CoIrNbSi2 (I-4m2) by DFT-PBEsol → elastic constant C33 409.1 GPa, elastic constant C44 75.00 GPa, Poisson's ratio (Hill average) 0.313, longitudinal speed of sound in a polycrystal 6.116 km/s, transverse speed of sound in a polycrystal 3.193 km/s, elastic Debye temperature 444.3 K
Cu6SnW (P4/mmm) by DFT-PBEsol → elastic constant C33 186.0 GPa, elastic constant C44 96.38 GPa, Poisson's ratio (Hill average) 0.389, longitudinal speed of sound in a polycrystal 4.464 km/s, transverse speed of sound in a polycrystal 1.906 km/s, elastic Debye temperature 271.5 K
Hf5Pd3 (P4/mmm) by DFT-HSE06 → elastic constant C33 175.9 GPa, elastic constant C44 51.35 GPa, Poisson's ratio (Hill average) 0.337, longitudinal speed of sound in a polycrystal 4.005 km/s, transverse speed of sound in a polycrystal 1.988 km/s, elastic Debye temperature 247.6 K
TaZn3 (P4/mmm) by DFT-HSE06 → elastic constant C33 136.2 GPa, elastic constant C44 103.2 GPa, Poisson's ratio (Hill average) 0.266, longitudinal speed of sound in a polycrystal 4.468 km/s, transverse speed of sound in a polycrystal 2.522 km/s, elastic Debye temperature 337.2 K
Ga2Mg2O5 (R3m) by DFT-PBEsol → elastic constant C33 256.5 GPa, elastic constant C44 46.92 GPa, Poisson's ratio (Hill average) 0.369, longitudinal speed of sound in a polycrystal 6.973 km/s, transverse speed of sound in a polycrystal 3.175 km/s, elastic Debye temperature 479.8 K
CoHf2V3 (R-3m) by DFT-PBEsol → elastic constant C33 254.2 GPa, elastic constant C44 75.06 GPa, Drude plasma energy (mean over directions) 2.740 eV, Drude plasma energy (in the basal plane) 2.613 eV, Drude plasma energy (along c) 2.978 eV, resistivity times mean free path, ρλ (mean over directions) 18.94 10⁻¹⁶ Ω m²
As3Ni4Si (P-6m2) by DFT-PBEsol → elastic constant C33 253.5 GPa, elastic constant C44 82.66 GPa, Poisson's ratio (Hill average) 0.342, longitudinal speed of sound in a polycrystal 5.639 km/s, transverse speed of sound in a polycrystal 2.760 km/s, elastic Debye temperature 388.1 K
InK5O2S (P4/mmm) by DFT-HSE06 → elastic constant C33 46.65 GPa, elastic constant C44 13.74 GPa, Poisson's ratio (Hill average) 0.236, longitudinal speed of sound in a polycrystal 3.972 km/s, transverse speed of sound in a polycrystal 2.336 km/s, elastic Debye temperature 249.8 K
CaCsF6Sc (P-6) by DFT-PBEsol → elastic constant C33 171.0 GPa, elastic constant C44 39.94 GPa, Poisson's ratio (Hill average) 0.339, longitudinal speed of sound in a polycrystal 5.009 km/s, transverse speed of sound in a polycrystal 2.471 km/s, elastic Debye temperature 346.0 K
CuFeGa2Ir2Ti2 (P-4m2) by DFT-PBEsol → elastic constant C33 254.6 GPa, elastic constant C44 117.1 GPa, Poisson's ratio (Hill average) 0.351, longitudinal speed of sound in a polycrystal 5.221 km/s, transverse speed of sound in a polycrystal 2.502 km/s, elastic Debye temperature 352.7 K
Al3AuP4 (P3m1) by DFT-HSE06 → elastic constant C33 171.0 GPa, elastic constant C44 21.41 GPa, Poisson's ratio (Hill average) 0.340, longitudinal speed of sound in a polycrystal 5.738 km/s, transverse speed of sound in a polycrystal 2.828 km/s, elastic Debye temperature 344.6 K
MgGa2Se4 (P-42m) by DFT-PBEsol → elastic constant C33 50.68 GPa, elastic constant C44 21.99 GPa, Poisson's ratio (Hill average) 0.292, longitudinal speed of sound in a polycrystal 3.816 km/s, transverse speed of sound in a polycrystal 2.069 km/s, elastic Debye temperature 235.6 K